TASK gives Al-site Zn near the a-Al2O3/a-In3GaZn2O8 interface (site in the amorphous Al2O3 film, 0.3 Å off interface 1, CN = 4 (O)) (remark: one site in one model; the glass itself may hold the carrier; the same calculation in HSE06 missed its lab check) a thermodynamic charge-state transition energy (0/-1) measured from the valence band top of amorphous In3GaZn2O8 of 0.07 eV.

r2SCAN predicts that interstitial O near the interface of amorphous HfO2 on amorphous In3GaZn2O8 (4.3 Å into the amorphous In3GaZn2O8 from interface 2, bonded to 2 In + 2 Zn at charge +2, bonded to 3 In + 1 Zn at charge -2) (remark: one site in one model; a metastable level in HSE06; the glass itself may hold the carrier; includes a wider rearrangement of the stack; not converged with the cell's size; the same calculation in HSE06 missed its lab check) has a thermodynamic charge-state transition energy (0/-1) measured from the valence band top of amorphous In3GaZn2O8 of 0.58 eV and a thermodynamic charge-state transition energy (-1/-2) measured from the valence band top of amorphous In3GaZn2O8 of 0.25 eV.